DFT results

We ran ωB97M-V//ωB97X-D3(BJ) on gaseous HfF4(OH2) (name: aquatetrafluorohafnium) and found that its anion ΔE_relax (neutral geometry → loosely bound fragments) is -0.04 eV.

We ran ωB97M-V//ωB97X-D3(BJ) on gaseous CoCp(CO) (name: carbonyl(cyclopentadienyl)cobalt) (remark: spin-contaminated; an electronic state is unsure) and found that its energy of the relaxed anion relative to the anion at the neutral geometry is -0.40 eV.

We ran ωB97M-V//ωB97X-D3(BJ) on gaseous CoClBr2 (name: dibromochlorocobalt) (remark: not a one-electron transition, so may not be a spectrum's first strong band) and found that its energy of the relaxed anion relative to the anion at the neutral geometry is -0.35 eV.

When gaseous CoBr(CO) (name: bromo(carbonyl)cobalt) is calculated with ωB97M-V//ωB97X-D3(BJ) (remark: spin-contaminated), the energy of the relaxed anion relative to the anion at the neutral geometry is -0.27 eV.

When gaseous Ir(NH2)2 (name: diamidoiridium) is calculated with ωB97M-V//ωB97X-D3(BJ), the energy of the relaxed anion relative to the anion at the neutral geometry is 0.01 eV.

When gaseous Zn(NiPr2) (name: (diisopropylamido)zinc) is calculated with ωB97M-V//ωB97X-D3(BJ), the energy of the relaxed anion relative to the anion at the neutral geometry is -0.21 eV.

When gaseous MoCl4(OiPr) (name: tetrachloro(isopropoxo)molybdenum) is calculated with ωB97M-V//ωB97X-D3(BJ), the energy of the relaxed anion relative to the anion at the neutral geometry is -0.57 eV.

When gaseous CuF2 (name: copper difluoride) is calculated with ωB97M-V//ωB97X-D3(BJ), the energy of the relaxed anion relative to the anion at the neutral geometry is -0.07 eV.

We ran ωB97M-V//ωB97X-D3(BJ) on gaseous RuCl3(NH2) (name: amidotrichlororuthenium) (remark: a ground state's spin is unsure) and found that its energy of the relaxed anion relative to the anion at the neutral geometry is -1.11 eV.

When gaseous SbBr2 (name: antimony dibromide) is calculated with ωB97M-V//ωB97X-D3(BJ) (remark: a ground state's spin is unsure), the energy of the relaxed anion relative to the anion at the neutral geometry is -0.15 eV.

When gaseous HfCpCl2 (name: dichloro(cyclopentadienyl)hafnium) is calculated with ωB97M-V//ωB97X-D3(BJ) (remark: a ground state's spin is unsure), the energy of the relaxed anion relative to the anion at the neutral geometry is -0.05 eV.

We ran ωB97M-V//ωB97X-D3(BJ) on gaseous Zn(OSiH3) (name: (siloxo)zinc) and found that its energy of the relaxed anion relative to the anion at the neutral geometry is -0.24 eV.

We ran ωB97M-V//ωB97X-D3(BJ) on gaseous Sc(NH2) (name: amidoscandium) and found that its energy of the relaxed anion relative to the anion at the neutral geometry is -0.12 eV.

We ran ωB97M-V//ωB97X-D3(BJ) on gaseous NiCl2(NHMe2) (name: dichloro(dimethylamine)nickel) and found that its energy of the relaxed anion relative to the anion at the neutral geometry is -0.09 eV.

We ran ωB97M-V//ωB97X-D3(BJ) on gaseous RuEt (name: ethylruthenium) (remark: a species has a lower, rearranged form; spin-contaminated) and found that its energy of the relaxed anion relative to the anion at the neutral geometry is -0.01 eV.

We ran ωB97M-V//ωB97X-D3(BJ) on gaseous B(CF3)2 (name: bis(trifluoromethyl)boron) (remark: a ground state's spin is unsure) and found that its energy of the relaxed anion relative to the anion at the neutral geometry is -0.44 eV.

When gaseous LiH (name: lithium hydride) is calculated with ωB97M-V//ωB97X-D3(BJ) (remark: more diffuse functions might bind the anion more), the energy of the relaxed anion relative to the anion at the neutral geometry is -0.02 eV.

We ran ωB97M-V//ωB97X-D3(BJ) on gaseous Ta(NtBu) (name: (tert-butylimido)tantalum) and found that its energy of the relaxed anion relative to the anion at the neutral geometry is -0.08 eV.

We ran ωB97M-V//ωB97X-D3(BJ) on gaseous ZrCl2I (name: dichloroiodozirconium) (remark: a ground state's spin is unsure; spin-contaminated) and found that its energy of the relaxed anion relative to the anion at the neutral geometry is -0.22 eV.

We ran ωB97M-V//ωB97X-D3(BJ) on gaseous BOCl2 (name: dichlorooxoboron) and found that its energy of the relaxed anion relative to the anion at the neutral geometry is -0.60 eV.

We ran ωB97M-V//ωB97X-D3(BJ) on gaseous NiFCl (name: chlorofluoronickel) and found that its energy of the relaxed anion relative to the anion at the neutral geometry is -0.09 eV.

We ran ωB97M-V//ωB97X-D3(BJ) on gaseous CoCl2(NMe3) (name: dichloro(trimethylamine)cobalt) and found that its energy of the relaxed anion relative to the anion at the neutral geometry is -0.17 eV.

We ran ωB97M-V//ωB97X-D3(BJ) on gaseous Co(NMe2)2 (name: bis(dimethylamido)cobalt) (remark: not a one-electron transition, so may not be a spectrum's first strong band) and found that its energy of the relaxed anion relative to the anion at the neutral geometry is -0.04 eV.

When gaseous Ir(C2H4)2 (name: bis(ethylene)iridium) is calculated with ωB97M-V//ωB97X-D3(BJ), the energy of the relaxed anion relative to the anion at the neutral geometry is 0.00 eV.

When gaseous MoCl4I (name: tetrachloroiodomolybdenum) is calculated with ωB97M-V//ωB97X-D3(BJ), the energy of the relaxed anion relative to the anion at the neutral geometry is -0.44 eV.

We ran ωB97M-V//ωB97X-D3(BJ) on gaseous WCl5(OEt) (name: pentachloro(ethoxo)tungsten) and found that its energy of the relaxed anion relative to the anion at the neutral geometry is -0.24 eV.

When gaseous TaOI2 (name: diiodooxotantalum) is calculated with ωB97M-V//ωB97X-D3(BJ) (remark: a ground state's spin is unsure; spin-contaminated), the energy of the relaxed anion relative to the anion at the neutral geometry is -0.14 eV.

When gaseous TiCl3(NC4H8) (name: trichloro(pyrrolidino)titanium) is calculated with ωB97M-V//ωB97X-D3(BJ), the energy of the relaxed anion relative to the anion at the neutral geometry is -0.56 eV.

We ran ωB97M-V//ωB97X-D3(BJ) on gaseous FeBr(CO)2 (name: bromodicarbonyliron) (remark: a ground state's spin is unsure; spin-contaminated) and found that its energy of the relaxed anion relative to the anion at the neutral geometry is -0.44 eV.

We ran ωB97M-V//ωB97X-D3(BJ) on gaseous NbF5(C2H4) (name: (ethylene)pentafluoroniobium) and found that its energy of the relaxed anion relative to the anion at the neutral geometry is -0.90 eV.

We ran ωB97M-V//ωB97X-D3(BJ) on gaseous HfCp (name: (cyclopentadienyl)hafnium) (remark: more diffuse functions might bind the anion more) and found that its energy of the relaxed anion relative to the anion at the neutral geometry is -0.04 eV.

When gaseous CoCl2(py) (name: dichloro(pyridine)cobalt) is calculated with ωB97M-V//ωB97X-D3(BJ), the energy of the relaxed anion relative to the anion at the neutral geometry is -0.09 eV.